First-principles data

We ran PET-OMat-S (machine-learned potential) on Cu2 La1 (space group P6/mmm) (under biaxial strain of -1% in the (11-20) plane) and found that its energy difference ΔE with respect to the unstrained lattice is 0.874 meV atom⁻¹ and its mean in-plane stress σ_∥ (positive = tensile) is -0.634 GPa. We ran GGA-PBEsol on calcite-type GaBO3 (space group R-3c) (-0.5% uniaxial strain along [1-100]) and found that its energy difference ΔE with respect to the unstrained lattice is 0.270 meV atom⁻¹ and its σ (uniaxial, tension positive) is -1.729 GPa. We ran PET-OMAD-S (machine-learned potential) on Ga2Al4As3Sb3 (space group Cm) (-0.75% biaxial strain in the (100) plane) and found that its energy difference ΔE with respect to the unstrained lattice is 0.764 meV atom⁻¹ and its mean in-plane stress σ_∥ (positive = tensile) is -0.636 GPa. We ran EAM (force field) on hcp Mg (+2.25% strain along [11-20], no Poisson relaxation) and found that its energy difference ΔE with respect to the unstrained lattice is 2.541 meV atom⁻¹ and its σ (uniaxial, tension positive) is 1.583 GPa. We ran SevenNet-0 (machine-learned potential) on Ge3 O8 Sn1 (space group C2/m) (under biaxial strain of +1% in the (001) plane) and found that its energy difference ΔE with respect to the unstrained lattice is 2.041 meV atom⁻¹ and its mean in-plane stress σ_∥ (positive = tensile) is 3.139 GPa. We ran GGA-PBE on rhombohedral BaTiO3 (under biaxial strain of -2% in the (0001) plane) and found that its energy difference ΔE with respect to the unstrained lattice is 10.55 meV atom⁻¹ and its mean in-plane stress σ_∥ (positive = tensile) is -6.249 GPa. We ran GGA-PBEsol on Cd3 Se1 Te2 (space group I-4m2) (under biaxial strain of -0.8% in the (001) plane) and found that its energy difference ΔE with respect to the unstrained lattice is 0.637 meV atom⁻¹ and its mean in-plane stress σ_∥ (positive = tensile) is -0.338 GPa. We ran GGA-PBEsol on LaTeCl (space group P4/nmm) (-3.6% uniaxial strain along [110], other dimensions held) and found that its energy difference ΔE with respect to the unstrained lattice is 15.20 meV atom⁻¹ and its σ (uniaxial, tension positive) is -5.136 GPa. We ran r²SCAN on O3 W1 (space group P4/nmm) (under biaxial strain of -1% in the (100) plane) and found that its energy difference ΔE with respect to the unstrained lattice is 2.160 meV atom⁻¹ and its mean in-plane stress σ_∥ (positive = tensile) is -2.526 GPa. When Mo1 O9 W2 (space group Cmmm) (under biaxial strain of +1% in the (001) plane) is calculated with PET-MAD-S 1.6 (machine-learned potential), the energy difference ΔE with respect to the unstrained lattice is 3.909 meV atom⁻¹ and the mean in-plane stress σ_∥ (positive = tensile) is 4.150 GPa. When In4 Li5 (space group P-3m1) (+2.4% strain along [11-20], no Poisson relaxation) is calculated with PET-OMAD-S (machine-learned potential), the energy difference ΔE with respect to the unstrained lattice is 2.443 meV atom⁻¹ and the σ (uniaxial, tension positive) is 1.685 GPa. We ran GGA-PBEsol on orthorhombic Ba2LaCu3O7 (+2% equibiaxial strain in (001), other strain components zero) (remark: doubtful) and found that its energy difference ΔE with respect to the unstrained lattice is 9.714 meV atom⁻¹ and its mean in-plane stress σ_∥ (positive = tensile) is 6.023 GPa. We ran GGA-PBEsol on Al2CTe (space group R3m) (+4.5% shear strain between [1-100] and [0001]) and found that its energy difference ΔE with respect to the unstrained lattice is 2.089 meV atom⁻¹ and its shear stress is 0.746 GPa. We ran GGA-PBEsol on Cs2 I6 Pb1 Sn1 (space group P4/m) (under biaxial strain of -1% in the (001) plane) and found that its energy difference ΔE with respect to the unstrained lattice is 1.051 meV atom⁻¹ and its mean in-plane stress σ_∥ (positive = tensile) is -0.349 GPa. When Al2 Ni1 Pt1 (space group P4/mmm) (sheared by +2.25% between the [010] and [001] axes) is calculated with CHGNet 0.3.0 (machine-learned potential), the energy difference ΔE with respect to the unstrained lattice is 1.113 meV atom⁻¹ and the shear stress is 1.216 GPa. We ran Tersoff (force field) on Ge1 Si1 (space group Pm) (under biaxial strain of +2% in the (001) plane) and found that its energy difference ΔE with respect to the unstrained lattice is 10.20 meV atom⁻¹ and its mean in-plane stress σ_∥ (positive = tensile) is 3.738 GPa.